First-principles data

Within r2SCAN+rVV10, the reaction P-O + HCl → P-Cl + H-O of one molecule with one P-O bond in B/P co-doped amorphous silica (3 B and 2 P per 14 Si, Si28B6P4O75 supercell) (1.56 Å P–O bond, the one site taken for a low TS, attacked P neighbours 4 O, leaving O neighbours 1 P and 1 Si, 134° to the bond, FS) (remark: the glass is a bond-switching model) is found to have an atoms-in-molecules (AIM) charge on the P undergoing attack of 3.57 e, a net Bader charge on the departing O of -1.48 e, a QTAIM charge of the molecule's Cl atom of -0.61 e and a net Bader charge on the transferring H of 0.66 e.